Crystal; Symmetry; Case; measured; Theory; Remark; Result
Cu2BaAs2; I4/mmm; -; -; PBEsol+D3; -; D(E) averaged from about 0.2 eV below to about 0.2 eV above E_F 0.471 states/eV per atom
(0001)-oriented tellurium-I surface; -; 10.0 Å thick; Te (A8, P3121): work function 4.76 eV (photoelectric); LAK; -; E_vac − E_F 4.91 eV
BiSbTe3; C2/m; -; -; HSE03; -; calculated VBM–CBM gap 0.19 eV
CaCl2-type CaBr2; Pnnm; (001) surface, 6.5 Å film; -; optB86b-vdW; -; electron affinity 2.41 eV
(010)-oriented FeB-type hafnium monosilicide surface; -; 5.6 Å thick; -; PET-OMat-S (machine-learned potential); -; E_surf 1.78 J/m²
(11-20)-oriented ZrHf surface; P-6m2; 9.5 Å thick; -; PW91; doubtful; D(E) averaged from about 0.2 eV below to about 0.2 eV above E_F 0.887 states/eV per atom
GaSe; -; Sn substituting for Ga in a sheet, 1 in 18; -; HSE; -; "calculated maximum gap around the Fermi energy 1.703 eV; calculated energy of the lowest unoccupied state relative to the highest occupied state 0.240 eV; net spin magnetization integrated over the cell 1 Bohr magnetons; highest spin magnetic moment among all atomic sites 0.142 Bohr magnetons"
(11-20)-oriented LiNa3S4 surface; P-6m2; 4.3 Å thick; -; GGA-PBEsol; -; electron affinity 2.26 eV
Ni3Fe; I4/mmm; (100) surface, 3.5 Å film; -; MEAM (force field); -; E_surf 2.06 J/m²
NbSeTe; P63mc; -; -; SCAN; -; D(E) averaged from about 0.2 eV below to about 0.2 eV above E_F 0.944 states/eV per atom
AgNaCl2; P3m1; Ag-site Mn (site 2 of 3), 1-in-9 replacement; -; GGA-PBEsol; -; substitution energy E_sub 0.38 eV
(100)-oriented Cu3Sc surface; I4/mmm; 5.9 Å thick; -; DFT-LDA; -; E_vac − E_F 4.10 eV